Computed values

[HSE] rhombohedral Sc4RhInGa2 intermetallic [R-3m, #166], (10-10) face, 5.5 Å film: theoretical band gap = 0.00 eV